First-principles data

## TiOsSb [P31m]
AM05 results
mean density of states in a window of roughly ±0.2 eV centred on EF: 0.572 states/eV per atom

## trigonal Ge11Pb [#156]
PET-OMAD-S (machine-learned potential) results
Voigt–Reuss–Hill shear modulus: 31.25 GPa
isotropic Young's modulus in the Voigt–Reuss–Hill (VRH) scheme: 79.20 GPa
elastic stiffness coefficient c11: 100.0 GPa
elastic stiffness coefficient c12: 36.39 GPa
elastic stiffness coefficient c13: 29.70 GPa
elastic stiffness coefficient c33: 119.0 GPa

## tetragonal C2PbSn [#115]
LDA results
Voigt–Reuss–Hill shear modulus: 73.07 GPa
isotropic Young's modulus in the Voigt–Reuss–Hill (VRH) scheme: 179.6 GPa
elastic stiffness coefficient c11: 224.9 GPa
elastic stiffness coefficient c12: 29.56 GPa
elastic stiffness coefficient c13: 78.30 GPa
elastic stiffness coefficient c33: 171.0 GPa

## monoclinic O7Sc2Ti2 [#12], (010) biaxial strain, ε = -0.75%
PBE results
remark: doubtful
CBM effective mass: 2.89 m0